Computed values

Formula, Symmetry, Case, Method, Remark, Bulk modulus [GPa]
Ru₂Rh₂Cu₂AlGa, P4mm, -, PET-OMat-S (machine-learned potential), -, 189
Ge₅SSe₃Te, R3m, -, SevenNet-l3i5 (machine-learned potential), doubtful: it relaxed to a cell whose proportions differ from the given one's by over 8%, 29
IrGe, Pnma, -, MACE-MPA-0 (machine-learned potential), -, 168
Sc2InAlN4, Cm, -, PET-OMAD-S+D3(BJ) (machine-learned potential), -, 204
NaBa₂O₆I, Fm3̄m, -, SevenNet-l3i5 (machine-learned potential), -, 77
IrRhNi₄Al₆, I4mm, -, r²SCAN, -, 192
Pb4SnSe2Te3, R3m, -, MACE-MPA-0 (machine-learned potential), -, 40
Co₂C, Pbcn, on the lattice of Co2N, r²SCAN, -, 293
CdSnTe₂, P4/mmm, -, PET-OMat-S (machine-learned potential), -, 42
SrPb₂Te₃, P3̄m1, -, r²SCAN, -, 40
Pb₃HgTe₄, P1̄, P-1 order, PET-OMat-S (machine-learned potential), -, 24
TiW₃S₇Te, P3m1, -, rVV10, -, 55